DFT results

formula; symmetry; case; functional; remark; result
Rb2NaBiF6; P4/mmm; at the lattice parameters of Cs2NaBiF6; PET-MAD-S 1.6 (machine-learned potential); without LO-TO splitting; highest-frequency Γ mode without LO–TO splitting 433 cm⁻¹
BaSc2TiO6; Imm2; -; MACE-MPA-0+D3(BJ) (machine-learned potential); -; ΔEf -3.37 eV/atom
CoIn3Cu2; P4mm; at 1.5 GPa; GGA-PBE; -; magnetization M 0.13 μB/atom
beta-Li3PO4; Pmn21; -0.75% biaxial strain in the (100) plane; GGA-PBE; -; εs 5.7
SnSiO4; Cmmm; +1% axial strain in the [001] direction; GGA-PBE; -; "strain energy 1.020 meV per atom; stress along the uniaxial loading direction (positive for tension) 3.346 GPa"
ferrous selenide (FeSe); P63/mmc; -; rev-vdW-DF2; -; "average DOS within approximately ±0.2 eV of the Fermi level 1.106 states/eV per atom; mean Fermi speed 2.759 10⁵ m/s; spin polarization near EF -39.95 %; maximum atom-resolved spin moment 1.958 Bohr magnetons"
CoFe2Ni; P4/mmm; -; EAM (force field); -; min. optical phonon freq. at Γ (imag. as negative) 194.6 cm⁻¹
platinum monogermanide (PtGe); P63/mmc; -; GGA-PBEsol; -; "average DOS within approximately ±0.2 eV of the Fermi level 0.464 states/eV per atom; mean Fermi speed 7.702 10⁵ m/s"